formula	system	functional	remark	d_min(Hf–O) [Å]	longest Hf–O bond length [Å]	substrate–adsorbate bond distance d(Hf–O) [Å]
hydroxylated monoclinic HfO₂(1̄11) surface (2.3 terminal OH/nm², 2.3 bridging OH/nm²)	surface Hf atom (bonded to 6 O, and to O of the adsorbate; 1.6 Å below the adsorbate-free surface's top heavy atom) beside the adsorbed product of the step O-AlMeCl* + H2O → O-AlCl(OH)* + CH4 (earlier: AlMe2Cl monomer binds at O-H and loses Me as CH4), coverage 0.76 × 10¹⁴ cm⁻²	r2SCAN+rVV10	the product may have lower forms	2.06	2.28	2.23